First-principles data

formula, case, theory, remark, harmonic frequency ω of the band's lowest-frequency mode [1/cm], harmonic vibrational frequency of the band's highest mode [1/cm], ν̃_harm (E ⊥ surface) [1/cm], harmonic IR band position for light polarized parallel to the surface [1/cm]
hydroxylated (101) face of α-cristobalite SiO2 with 4.9 OH nm⁻² present as single silanols, "band of the antisymmetric deformation of CH3 bonded to Si (6 modes per cell) at the reacting site before the step O-SiMe3* + HfCl4 → O-HfCl3* + SiMe3Cl (earlier: SiMe3(NMe2) binds at O-H and loses NMe2 as HNMe2), 1.6 nm² per periodic cell", r²SCAN+rVV10, such values missed their lab check in r2SCAN+rVV10, 1434, 1465, 1460, 1448